DFT results

Task: estimate the r2SCAN+SOC result for the (0 0 1) surface plane of Pt4Cu5Al (P-1) (11.5-Å-thick slab).
Answer: work function 5.02 eV

Q: What does HSE06+D3 give for a nanosheet of Li2PdBr6 (P-31m) (N = 3 layers)?
A: The electron affinity is 5.61 eV.

Task: estimate the r2SCAN result for Ge substituting for Sb in EuCuSb (P63/mmc) (1 in 8) (remark: doubtful).
Answer: density of states within about 0.4 eV of the Fermi level 2.380 states/eV per atom

Task: estimate the r2SCAN+SOC result for Pd2Si (Fm-3m).
Answer: theoretical band gap 0.00 eV
In experiments on Pd2Si (P-62m), the band gap is 0 eV (a metal, no gap).

Task: estimate the PBEsol result for the point defect V_O⁰ (site 2 of 4) in Na2MnSiO4 (Pc) (32 atoms per supercell).
Answer: net spin moment of the cell 20 μB and largest spin moment on one atom 4.034 μB

Q: What does rev-vdW-DF2 give for 1T-TiS2?
A: The density of states within about 0.4 eV of the Fermi level is 0.251 states/eV per atom.

Task: estimate the vdW-DF-cx result for the (0 0 1) surface plane of FePtNi (C2) (10.6-Å-thick slab).
Answer: work function 5.09 eV

Q: What does PBEsol+DMFT give for Fe6GeGa (P-6m2)?
A: The largest lasting moment of a d shell in the paramagnet is 1.410 μB, the largest instantaneous moment of a d shell is 2.153 μB and the mass enhancement of the quasiparticles is 3.618.